First-principles data

Q: What does PBEsol ΔSCF on r2SCAN+rVV10 geometries give for a Cl atom (in Cl2P; bonded to P, and to Ti of the surface; one of 2 alike) of reacted PCl3 (split into Cl2P (on Ti) and Cl (on Ti)) on pristine TiN(100) (θ = 0.86 nm⁻²) (remark: its lab check passed, but had no case like this; other products may be lower)?
A: The core-level Cl 2p3/2 binding energy (from the Fermi level, calibrated to one measured line) is 199.50 eV.

Task: estimate the HSE06 result for near-interface In_As in the HfO2/In-terminated InAs(001) system (5.0 Å into the InAs from interface 2, the lower cation-terminated (001) face of InAs against HfO2, at a site bonded to 4 In) (remark: one site in one model; includes a wider rearrangement of the stack; its depth differs with its charge; this method missed its lab check).
Answer: effective correlation energy U (charge +3) -0.26 eV

Q: What does harmonic transition-state theory on optB88-vdW//rev-vdW-DF2 give for SiH2I2* → SiHI2* + H* on the Si-terminated tetragonal WSi2(112) surface with 9.6 CO/nm² preadsorbed (surface cell area 1.24 nm²) (remark: the same calculation in rev-vdW-DF2 missed its lab check on clean surfaces' barriers; the layer has a lower arrangement that the search missed; the surface itself rearranges; counts from the reactant's rearranged layer; the search may have missed a lower arrangement of the layer; may include a further rebuilding of the surface; the layer is metastable; only an estimate, as no saddle converged)?
A: The log10 of the reaction probability per collision from the gas (300 °C, if the layer doesn't block it) is -16.6.

Q: What does r2SCAN molecular dynamics give for the recoil ejection of H2O from the surface of clean amorphous InGaZnO4 after addition of HCl at 6.0 nm⁻² (2.936 eV of recoil energy imparted along the outward normal to the entire H2O moiety, attached via 1 O–Ga bond with its O lying 1.87 Å beneath the topmost atom, 1.16 nm² simulation cell, 0 K, single run) (remark: may be off, as the trajectory didn't conserve energy well; a learned potential made the glass)?
A: The rise of the H2O (at 140.8 fs) is 3.52 Å, the rise of the H2O (at 169.3 fs) is 4.02 Å and the rise of the H2O (at 197.8 fs) is 4.51 Å.

Q: What does DD-r2SCAN give for the complex formed by N substituting for O and Na substituting for Mg (N_O–Na_Mg) in MgO (global-minimum configuration found for each charge state) (remark: the supercell may bias an open shell's anisotropy; not checked against measurements)?
A: The lowest principal value of the elastic dipole (positive if it expands the crystal) (charge 0) is 6.0 eV, the middle principal value of the elastic dipole (positive if it expands the crystal) (charge 0) is 8.5 eV and the highest principal value of the elastic dipole (positive if it expands the crystal) (charge 0) is 13.0 eV.

Q: What does ωB97M-V//ωB97X-D3(BJ) give for WO(OH)Cl3 + H2O → WO(OH)2Cl2 + HCl (gas-phase protonolysis)?
A: The Eckart tunneling factor at the highest transition state (100 °C) is 1.2, the Eckart tunneling factor at the highest transition state (200 °C) is 1.1, the Eckart tunneling factor at the highest transition state (300 °C) is 1.1 and the Eckart tunneling factor at the highest transition state (400 °C) is 1.1.

Q: What does binary-encounter-Bethe (BEB) theory on G0W0 levels//ωB97X-D3(BJ) give for gaseous AlMe2(CH2tBu) (name: dimethyl(neopentyl)aluminium) (remark: this method missed its lab check)?
A: The peak total electron-impact ionization cross section is 24.9 Å².

Task: estimate the PBEsol on HSE06 geometries result for the complex formed by N on a lattice site and Si on a lattice site (N_Ge–Si_Ge) in Ge (at the measured lattice, charge 0, spin 1/2, about Cs symmetry, nucleus: Ge with 3 Ge at 2.44 to 2.45 Å, with the most spin) (remark: the isotropic part lacks core polarization).
Answer: isotropic ⁷³Ge hyperfine coupling a -88.2 MHz and axial ⁷³Ge hyperfine coupling b (A∥ = a + 2b) -14.4 MHz